First-principles data

PbSb2O6-type CaSb2O6; r²SCAN+rVV10 with the gap of HSE06, with independent particles; film's extinction coefficient k at 193 nm: 0.30; film's refractive index n at 193 nm: 2.18
Sc8As4Se3 (space group C2/m); r²SCAN, with independent particles; film's extinction coefficient k at 193 nm: 1.73; film's refractive index n at 193 nm: 1.66
MgB2C2 (space group Pnnm); r²SCAN with the gap of HSE06, with independent particles; film's extinction coefficient k at 193 nm: 1.25; film's refractive index n at 193 nm: 1.72
Mg3MoN4 (space group Pmn21); r²SCAN with the gap of HSE06, with independent particles; film's extinction coefficient k at 193 nm: 1.15; film's refractive index n at 193 nm: 2.72
SrNi2Sb2 (space group I4/mmm); r²SCAN, with independent particles; film's extinction coefficient k at 193 nm: 2.05; film's refractive index n at 193 nm: 1.89
Ba2CaC6O6N6 (space group R-3); r²SCAN with the gap of HSE06, with independent particles; film's extinction coefficient k at 193 nm: 0.91; film's refractive index n at 193 nm: 2.74
LiTiO2 (space group Fd-3m); r²SCAN, with independent particles; film's extinction coefficient k at 193 nm: 0.52; film's refractive index n at 193 nm: 2.41; thickness for an optical density of 3 at 193 nm: 200 nm
Ag4Au5Ga2 (space group Pbam); r²SCAN, with independent particles; film's extinction coefficient k at 193 nm: 1.35; film's refractive index n at 193 nm: 1.41
C15 ZrZn2 (space group Fd-3m); r²SCAN, with independent particles; film's extinction coefficient k at 193 nm: 2.93; film's refractive index n at 193 nm: 1.37; thickness for an optical density of 3 at 193 nm: 37 nm
rhombohedral Bi (space group R-3m); r²SCAN+rVV10, with independent particles; film's extinction coefficient k at 193 nm: 1.37; film's refractive index n at 193 nm: 0.97
YCu2O4 (space group C2/c); r²SCAN+U with the gap of HSE06, with independent particles; film's extinction coefficient k at 193 nm: 0.55; film's refractive index n at 193 nm: 1.52
Sc2SbP (space group P63/mmc); r²SCAN+rVV10, with independent particles; film's extinction coefficient k at 193 nm: 2.03; film's refractive index n at 193 nm: 1.73
ScNi4In (space group F-43m); r²SCAN+rVV10, with independent particles; film's extinction coefficient k at 193 nm: 1.89; film's refractive index n at 193 nm: 1.01; thickness for an optical density of 3 at 193 nm: 60 nm
cubic double perovskite Ba2GdRuO6; r²SCAN with the gap of HSE06, with independent particles; film's extinction coefficient k at 193 nm: 0.68; film's refractive index n at 193 nm: 2.63; thickness for an optical density of 3 at 193 nm: 151 nm
Cu5Au6In (space group P2/m); r²SCAN, with independent particles; film's extinction coefficient k at 193 nm: 1.53; film's refractive index n at 193 nm: 1.45
Bi3Te4 (space group R-3m); r²SCAN, with independent particles; film's extinction coefficient k at 193 nm: 0.94; film's refractive index n at 193 nm: 1.47
Sc4FeAl3 (space group P4/mmm); r²SCAN, with independent particles; film's extinction coefficient k at 193 nm: 2.37; film's refractive index n at 193 nm: 1.51
Ba3Zr2O7 (space group I4/mmm); r²SCAN with the gap of HSE06, with independent particles; film's extinction coefficient k at 193 nm: 0.61; film's refractive index n at 193 nm: 2.69
BiSb7Te12 (space group C2/m); r²SCAN+rVV10 with the gap of HSE06, with independent particles; film's extinction coefficient k at 193 nm: 1.19; film's refractive index n at 193 nm: 1.25
LaCoSb2 (space group P4/nmm); r²SCAN, with independent particles; film's extinction coefficient k at 193 nm: 2.08; film's refractive index n at 193 nm: 1.62; thickness for an optical density of 3 at 193 nm: 52 nm
Ba3MnSb2O9 (space group C2/c); r²SCAN+U with the gap of HSE06, with independent particles; film's extinction coefficient k at 193 nm: 0.34; film's refractive index n at 193 nm: 2.30
full-Heusler Co2FeSn; r²SCAN, with independent particles; film's extinction coefficient k at 193 nm: 1.88; film's refractive index n at 193 nm: 2.13
Co2V2O7 (space group P21/c); r²SCAN with the gap of HSE06, with independent particles; film's extinction coefficient k at 193 nm: 1.20; film's refractive index n at 193 nm: 2.44
CoRuSe4 (space group P21/c); r²SCAN, with independent particles; film's extinction coefficient k at 193 nm: 1.68; film's refractive index n at 193 nm: 1.55